formula; symmetry; case; method; remark; net spin moment [Bohr magnetons per atom]
Gd3S2F4; I4/mmm, No. 139; [001] axis strained uniaxially by +1.5%; DFT-HSE06; -; 2.34
MnCu5As; P4/mmm, No. 123; pressure: 20 GPa; DFT (LDA); -; 0.53
Ru2Ir9Co; P4/mmm, No. 123; pressure: 3 GPa; DFT-PBEsol; -; 0.05
trimanganese silicide (Mn3Si); P63/mmc, No. 194; lattice fixed to that of Mn3Ge; DFT-HSE06; -; 2.47
Ni3Ag; Pm-3m, No. 221; -; DFT (LDA); -; 0.36
MnFe2Pt9; P4/mmm, No. 123; -; DFT-HSE06; not the ground state; 1.31
ZrMo2CrN4; P3m1, No. 156; -; DFT-r2SCAN; -; 0.34
VNbO4; I-4m2, No. 119; -; DFT-PBEsol; -; 0.30
Co7Ni; Fm-3m, No. 225; -; revTPSS; -; 1.58
Sc2HfTiRu2Co2; P4mm; -; DFT (LDA); -; 0.00
Ti2VS2Se4; P3m1; -; HSE06+D3(BJ); -; 0.11
CoNi2Al; P4/mmm; -; DFT (LDA); -; 0.40
NpBi2; Cmce, No. 64; -; DFT-HSE06; -; 1.31
ordered PuSe0.25S0.75; Pm-3m, No. 221; biaxial ε∥ = +0.8%, (001) plane; DFT-r2SCAN; -; 2.85
MoCo; R-3m; -; rSCAN; not the ground state; 0.80
Y2CoNi; P4/mmm; -; DFT-r2SCAN; -; 0.19